With r2SCAN+rVV10, we obtain for HLi3O4Te (P21/m) an electron effective mass at 9° from the normal to the bc plane of 1.4 m_e, a m_e* along b of 2.2 m_e and an electron effective mass in a direction tilted 9 degrees from the c axis of 2.6 m_e.
With r2SCAN+rVV10, we obtain for AtBrN2Sr4 (R-3m) an electron eff. mass (ab plane) of 0.40 m_e and an effective mass of electrons along the crystallographic c axis of 0.39 m_e.
With DFT (r2SCAN), we obtain for RbTl(HF2)2 (I422) an electron eff. mass (ab plane) of 1.5 m_e and an effective mass of electrons along the crystallographic c axis of 0.98 m_e.
With DFT (r2SCAN), we obtain for B6P (R-3m) an electron eff. mass (ab plane) of 0.48 m_e and an effective mass of electrons along the crystallographic c axis of 0.26 m_e.
Calculations on Al2As2O7Ra (R32) with DFT (r2SCAN) yield an electron eff. mass (ab plane) of 1.4 m_e and an effective mass of electrons along the crystallographic c axis of 3.1 m_e.
Calculations on CuO2Tl3 (Pnnm) with r2SCAN+rVV10 yield an effective mass of electrons along the crystallographic c axis of 0.26 m_e, a m_e*[100] of 0.31 m_e and a m_e* along b of 0.68 m_e.
Calculations on LaO5SiTi (C2/c) with r2SCAN+U yield an electron effective mass in a direction tilted 4 degrees from the c axis of 0.89 m_e, an electron effective mass at 4° from the normal to the bc plane of 4.8 m_e and a m_e* along b of 8.8 m_e.
With r2SCAN+rVV10, we obtain for BiKMn (P4/nmm) an electron eff. mass (ab plane) of 0.16 m_e and an effective mass of electrons along the crystallographic c axis of 0.21 m_e.
Calculations on C11H11CdN3O8 (P-1) with r2SCAN+rVV10 yield an electron effective mass in a direction tilted 6 degrees from the c axis of 8.0 m_e.
With DFT (r2SCAN), we obtain for theta-AlF3 an electron eff. mass (ab plane) of 0.57 m_e and an effective mass of electrons along the crystallographic c axis of 0.58 m_e.
With DFT (r2SCAN), we obtain for RbScS2 (R-3m) an electron eff. mass (ab plane) of 0.64 m_e and an effective mass of electrons along the crystallographic c axis of 0.97 m_e.
With DFT (r2SCAN), we obtain for F10HgPb4 (R-3m) an electron eff. mass (ab plane) of 1.0 m_e.
Calculations on Ba2O7P2 (Amm2) with DFT (r2SCAN) yield a m_e*[100] of 0.65 m_e, a m_e* along b of 0.65 m_e and an effective mass of electrons along the crystallographic c axis of 0.77 m_e.
Calculations on Ba4AgF10 (R-3m) with DFT (r2SCAN) yield an electron eff. mass (ab plane) of 1.1 m_e.
With DFT (r2SCAN), we obtain for La2ThS5 (Pnma) a m_e* along b of 0.70 m_e, a m_e*[100] of 0.77 m_e and an effective mass of electrons along the crystallographic c axis of 1.1 m_e.
Calculations on Am(BF4)2 (C2/m) with DFT (r2SCAN) yield an electron effective mass in a direction tilted 2 degrees from the c axis of 0.58 m_e, a m_e* along b of 0.77 m_e and an electron effective mass at 2° from the normal to the bc plane of 0.85 m_e.